Simulation summary

| Crystal | Space group | Case | Functional | Remark | Highest phonon wavenumber at q = 0 (without LO–TO splitting) [cm^-1] |
|---|---|---|---|---|---|
| In2PAs | P-4m2 | -0.8% biaxial strain in the (110) plane | PET-MAD-S 1.6+D3(BJ) (machine-learned potential) | without LO-TO splitting | 303 |
| TiGeO4 | F-43m | - | r2SCAN | without LO-TO splitting | 1042 |